ScInAl4N6 (Cm) by PET-OMAD-S (machine-learned potential) → G_VRH 79.50 GPa, Young's modulus E in the Hill approximation 206.8 GPa, highest Γ-point phonon frequency of the simulation cell 770.2 1/cm, alloy formation enthalpy from the Cm parent compounds ScAl2N3 and InAl2N3 1.016 meV per atom, ν_H 0.301, longitudinal acoustic velocity (polycrystalline average) 8.245 km s⁻¹
Ti3AsSe3 (P63/m) by PET-OMat-S (machine-learned potential) → G_VRH 40.32 GPa, Young's modulus E in the Hill approximation 98.42 GPa, elastic tensor component C11 93.46 GPa, elastic tensor component C12 31.62 GPa, elastic tensor component C13 39.75 GPa, elastic tensor component C33 126.4 GPa